{"formula": "bond-breaking step SiF4* → SiF3* + F* on silicon-precovered molybdenum (321), 16.2 Si nm⁻²", "case": "slab area 1.11 × 10⁻¹⁴ cm² per cell", "xc": "rev-vdW-DF2", "remark": "this method missed its lab check on clean surfaces' barriers; the surface itself rearranges", "reverse activation barrier from the separately adsorbed products [eV]": 1.40}
{"formula": "the reaction C2* → 2 C* on Ru(0001) precovered with 11.8 F per nm²", "case": "1.02 nm² cell", "xc": "r2SCAN+rVV10//rev-vdW-DF2", "remark": "the same calculation in rev-vdW-DF2 missed its lab check on clean surfaces' barriers; the barrier may be too high, as the path starts above the reactants' lowest state", "reverse activation barrier from the separately adsorbed products [eV]": 1.87, "ETS(covered) − ETS(clean), both relative to the gas phase [eV]": 3.02}
{"formula": "H2* → 2 H* on H-precovered Rh(211) (15.0 H/nm²)", "case": "slab area 1.07 × 10⁻¹⁴ cm² per cell", "xc": "rev-vdW-DF2", "remark": "this method missed its lab check on clean surfaces' barriers; getting through the layer probably has a higher barrier; the top lies below the separated reactants or products", "reverse activation barrier from the separately adsorbed products [eV]": 0.62, "apparent activation barrier, referenced to the gas-phase reactant [eV]": -0.11}